formula & case & method & remark & core-level O 1s binding-energy shift (relative to its element's mean in the defect-free film) [eV] \\
\hline
low-density amorphous InGaZnO$_{4}$ (5.24 g/cm³) & O atom (neighbours Ga at 1.85 Å (which has 4 O), Ga at 1.99 Å (5 O), In at 2.23 Å (6 O), In at 2.47 Å (5 O); 3.33 Å from the defect) at an O vacancy (charge +2; the missing O was bonded to 2 Ga and 1 Zn; nearest metals Zn at 2.3 Å, Ga at 2.5 Å, Ga at 2.7 Å, In at 3.3 Å and Ga at 3.8 Å) & r2SCAN ΔSCF & not checked against measurements; a learned potential made the glass; includes a lasting rearrangement of the glass; without the cell's charged background, about 0.2 eV higher per unit of positive charge & -0.01 \\